Q: What does optB88-vdW give for Zn3S2Te(11-20) surface [P3m1, No. 156] (thickness t = 4.0 Å)?
A: The VBM depth below vacuum is 6.06 eV.

Q: What does HSE06 give for V2Ni10AsP [I4/mmm, No. 139]?
A: The calculated bandgap energy is 0.00 eV.

Task: estimate the HSE06 result for BiAlTe3(0 0 1) surface [P21/m, No. 11] (thickness t = 21.4 Å).
Answer: conduction band minimum below the vacuum level 3.80 eV

Q: What does HSE06 give for the point defect Cs_Ba (next to 12 Ag and 6 Au) in Ba2Au5Ag5 [Pmmm, No. 47] (1 in every 4 substituted) (remark: doubtful: it includes the strain energy of another functional's geometry)?
A: The ΔE_sub is 1.83 eV.

Q: What does optB88-vdW give for the point defect V_N⁰ (site 4 of 8) in Y3Sc2In3N8 [Cm, No. 8] (32-atom cell, chemical potentials of the pure elements) (remark: doubtful: it includes the strain energy of another functional's geometry)?
A: The defect formation enthalpy ΔHf is 3.01 eV.

Q: What does HSE12s give for Nb5Si2P [Fmmm, No. 69]?
A: The density of states within about 0.4 eV of the Fermi energy is 0.418 states/eV per atom.

Q: What does PET-MAD-S 1.6 (machine-learned potential) give for Zn2SnSe2S2 [P2, No. 3]?
A: The formation energy from the elements is -0.70 eV atom⁻¹.

Q: What does B3PW91 give for Ga2AlB5N8 [Pm, No. 6]?
A: The calculated largest energy gap near the Fermi level is 5.574 eV and the calculated E_gap (HOMO-LUMO) is 5.574 eV.

Q: What does WC give for Hf3Zr4TaN8 [R-3m]?
A: The density of states within about 0.4 eV of the Fermi energy is 0.321 states/eV per atom.

Task: estimate the PBEsol result for TiAgIn [C2/m, No. 12] (remark: without LO-TO splitting).
Answer: top zone-centre optical mode 237 cm-1

Q: What does HSE06 give for the point defect O_As in InGa4P3As2 [I-4m2, No. 119] (1 in every 6 substituted) (remark: doubtful: it includes the strain energy of another functional's geometry)?
A: The ΔE_sub is -0.73 eV.

Q: What does HSE06 give for K substituting for Ba in Ba2Mg17 [R-3m] (1 in 4)?
A: The ΔE_sub is 1.37 eV.